Calculations on tetragonal PtGe₂ in I4/mmm with WC yield a near-Fermi-level density of states (DOS, window half-width ≈ 0.2 eV) of 0.518 states/eV per atom and an avg. Fermi velocity vF of 6.775 10⁵ m/s.
Calculations on InGaAlAs3 in P3m1 (-4.5% biaxial strain in the (0001) plane, other dimensions held) with DFT (PBE) yield a theoretical smallest direct gap of 0.185 eV.
With PET-OMat-S (machine-learned potential), we obtain for monoclinic ordered Ga₀.₂Al₀.₈Sb in Cm (ε_biax = -1.2% in the (100) plane) a strain energy per atom of 2.873 meV atom⁻¹ and a mean in-plane stress σ∥ (positive = tensile) of -1.255 GPa.
Calculations on hexagonal NaRb₅Se₃ in P6̄2m with DFT (PBE) yield an effective mass of electrons of 0.26 m_e.